Computed values

At the transition-state theory on rev-vdW-DF2//r²SCAN+rVV10 (no better than guessing on published processes) level, the initial uptake of MoO2Br2 after the inhibitor aniline (100 Pa; a layer with a one-molecule gap in each cell wherever it stays) on Mo(110) (clean) vs. a-SiO2 (4.1 OH nm⁻²) (at 10 Pa precursor) (remark: this method missed its lab check on sticking probabilities; first steps on ideal surfaces, not a film's selectivity; one patch of a glass that a learned potential made; the limits are for a further step that takes 1 s or no time; the slab has a lower form; this approach missed its lab check on selectivity; uptake on Mo(110) may be too high) shows a lower estimate of log10 of the relative uptake rate, Mo(110) vs. SiO2, at T = 250 °C of 3.4, a lower estimate of log10 of the relative uptake rate, Mo(110) vs. SiO2, at T = 400 °C of 3.8, a lower estimate of log10 of the relative uptake rate, Mo(110) vs. SiO2, at T = 550 °C of 4.0, an upper bound on log10 of the uptake-rate ratio, Mo(110) to SiO2, at 250 °C of 6.5, an upper bound on log10 of the uptake-rate ratio, Mo(110) to SiO2, at 400 °C of 6.2 and an upper bound on log10 of the uptake-rate ratio, Mo(110) to SiO2, at 550 °C of 6.0.